Simulation summary

Crystal & Method & Remark & Mass density ρ$_m$ [g/cm³] & Elastic modulus [GPa] & Average coordination number of the cations & Bond length (mean) [Å] & Formation energy E$_f$ [eV per atom] \\
\hline
a-Zr$_{0.57}$Ti$_{0.23}$W$_{0.2}$O$_x$ & r²SCAN+rVV10 & a learned potential made the glass & 5.527 & 106 & 6.04 & 2.041 & -3.23 \\